## 4H-silicon carbide, complex of carbon on the silicon site and a chlorine-for-carbon substitution, 4H polytype, charge 0, spin 1/2, on the hexagonal site of C and the quasi-cubic site of Si, about Cs symmetry, nucleus: Si with 3 C at 1.83 Å, 1 Cl at 2.51 Å and 2 Si at 2.64 to 2.65 Å, with the most spin
DD-PBE0 on HSE06 geometries results
remark: the isotropic part lacks core polarization
Si-29 contact hyperfine constant: -121 MHz
²⁹Si dipolar hyperfine coupling T (A∥ = a$_{iso}$ + 2T): -44.7 MHz